Crystal & Space group & System & Method & Result \\
\hline
Sc$_{6}$In$_{2}$GaN$_{9}$ & P$\bar{3}$1m, #162 & neutral vacant N site (site 3 of 3), 36 atoms per supercell & GGA-PBE & average outward displacement of the defect's nearest neighbors 0.109 angstrom; largest atomic shift in the host crystal 0.111 angstrom \\
B$_{6}$P$_{5}$N & Cm, #8 & neutral vacant B site (site 2 of 4), 36 atoms per supercell & r²SCAN & computed width of the largest electronic gap close to E$_{F}$ 0.843 eV; computed energy gap between occupied and unoccupied states 0.000 eV \\
Ti$_{2}$CSe$_{2}$ & I4/mmm, #139 & - & rev-vdW-DF2 & volume 19.4 Å^3/atom \\
LaZnSbO (100) & P4/nmm, #129 & 8.4 Å slab & GGA-PBEsol & E$_{vac}$ − E$_{CBM}$ 2.49 eV \\